{"formula": "CuPtNi2", "sg": "No. 65", "xc": "DFT (r2SCAN)", "minimum Ni–Ni interatomic distance [Å]": 2.57, "closest Pt–Cu contact distance [Å]": 2.57}